Calculated properties

tantalum nickel selenide (Ta<sub>2</sub>NiSe<sub>5</sub>), freestanding sheet, +4.5% biaxial strain in its plane by DFT (PBE) -> average nearest-neighbor distance 2.495 Å, thickness between the outermost atoms 4.030 Å, shortest Ta–neighbor distance in the first coordination shell 2.579 Å, longest Ta–neighbour distance in the first coordination sphere 2.893 Å